{"formula": "C at a subsurface interstitial site of FM Ni(111)", "case": "2.1 C atoms/nm², most stable site 2.15 to 4.3 Å deep", "xc": "rev-vdW-DF2", "smallest of the three carbon vibration frequencies in the rigid-lattice approximation [cm⁻¹]": 637, "middle of the three vibrational frequencies of C (host atoms fixed) [cm⁻¹]": 639, "frozen-host frequency of the hardest of the three vibrational modes of the carbon atom [cm⁻¹]": 657}
{"formula": "an extra C atom in amorphous W4N", "case": "in one cell, at the most stable site, with nearby atoms W 2.05, W 2.06, W 2.15, W 2.17, W 2.31, W 2.36 Å away", "xc": "r2SCAN", "remark": "a most stable site has a host atom moved to another place, and a lower one may have been missed; a learned potential made the glass", "lowest of the three local vibrational mode (LVM) frequencies of C in the frozen host [cm⁻¹]": 384, "C vibrational frequency (host atoms fixed, middle of three modes) [cm⁻¹]": 613, "C vib. freq. (highest of 3, fixed host) [cm⁻¹]": 764}